rev-vdW-DF2 gives neutral antisite Sn on the In sublattice in triclinic BaPt2InSn (P-1, triclinic) (30-atom cell) a density of electronic states g(E) within roughly 0.4 eV on either side of the Fermi level of 0.543 states/eV per atom.

HSEsol gives hexagonal Ca2Pd6As3 (P-62m, hexagonal) a density of electronic states g(E) within roughly 0.4 eV on either side of the Fermi level of 0.230 states/eV per atom.

r2SCAN+rVV10 predicts that neutral interstitial Te in trigonal PtSeTe (P-3m1, trigonal) (24-atom cell) has a density of electronic states g(E) within roughly 0.4 eV on either side of the Fermi level of 0.325 states/eV per atom.

r2SCAN+SOC predicts that a neutral vanadium monovacancy (site 2 of 4) in monoclinic Hf3V8Mo (Cm, monoclinic) (36-atom cell) has a density of electronic states g(E) within roughly 0.4 eV on either side of the Fermi level of 1.323 states/eV per atom.

r²SCAN gives Rh substituting for Sn in Au5Sn (R32) (1 in 4) a density of electronic states g(E) within roughly 0.4 eV on either side of the Fermi level of 0.366 states/eV per atom.

mBEEF gives monoclinic Ga3AlN2As2 (Cm, monoclinic) a density of electronic states g(E) within roughly 0.4 eV on either side of the Fermi level of 0.100 states/eV per atom.

PBEsol gives Ag2GeSSe2 (Cmc21) a density of electronic states g(E) within roughly 0.4 eV on either side of the Fermi level of 0.114 states/eV per atom.

HSE06 predicts that monoclinic Ta2TiNb3W8Cr2 (Pm, monoclinic) has a density of electronic states g(E) within roughly 0.4 eV on either side of the Fermi level of 0.615 states/eV per atom.

PBEsol predicts that tetragonal La2TaIr3Si4 (P-4m2, tetragonal) has a density of electronic states g(E) within roughly 0.4 eV on either side of the Fermi level of 0.579 states/eV per atom.

OFR2 gives a Fe-on-W substitution (6-fold site) in orthorhombic NbWS3Te (Pmm2, orthorhombic) (25% Fe) a density of electronic states g(E) within roughly 0.4 eV on either side of the Fermi level of 0.381 states/eV per atom.

optB86b-vdW predicts that rhombohedral Sc4Rh2Ga (R-3m, rhombohedral) has a density of electronic states g(E) within roughly 0.4 eV on either side of the Fermi level of 0.660 states/eV per atom.

r²SCAN gives a neutral Pt monovacancy (site 2 of 4) in tetragonal Pt9Pd2Au (P4/mmm, tetragonal) (24-atom cell) a density of electronic states g(E) within roughly 0.4 eV on either side of the Fermi level of 1.300 states/eV per atom.